* ordered Ge0.25Sn0.75O2 (space group P-4m2, #115): PBEsol E_f -1.63 eV atom⁻¹